Computed values

With r²SCAN, we obtain for Ti5V (Amm2) a fractional change in magnetic moment per fractional change in volume of 1.81 and a bulk modulus (K) of 106 GPa. With r²SCAN, we obtain for TaFeB3 (Cmcm) a fractional change in magnetic moment per fractional change in volume of 3.68 and a bulk modulus (K) of 267 GPa. With r²SCAN, we obtain for Sc2Ni9Al (P4/mmm) a fractional change in magnetic moment per fractional change in volume of 1.12 and a bulk modulus (K) of 173 GPa. Calculations on Cr3PdB3 (Cmcm) with r²SCAN yield a fractional change in magnetic moment per fractional change in volume of 2.23 and a bulk modulus (K) of 168 GPa. With r²SCAN, we obtain for Ta6FeGa (Pm-3) a fractional change in magnetic moment per fractional change in volume of 2.35 and a bulk modulus (K) of 191 GPa. Calculations on Nb2Mn3Ga (C2) with r²SCAN yield a fractional change in magnetic moment per fractional change in volume of 1.55 and a bulk modulus (K) of 122 GPa. Calculations on Sc2TaFe (Imm2) with r²SCAN yield a fractional change in magnetic moment per fractional change in volume of 3.86 and a bulk modulus (K) of 91.4 GPa. With r²SCAN, we obtain for dimanganese nitride (C2/m) a fractional change in magnetic moment per fractional change in volume of 0.81 and a bulk modulus (K) of 106 GPa.